DFT results

Crystal; System; Theory; Remark; Free-surface segregation energy from a substitutional site in bulk Cu (negative if bound) (solute at its most stable site on either fracture surface) [eV]
Co at the Σ5 (210)[001] symmetric tilt grain boundary in fcc Cu; one solute atom per 0.86 nm²; r2SCAN; not checked against measurements; -0.03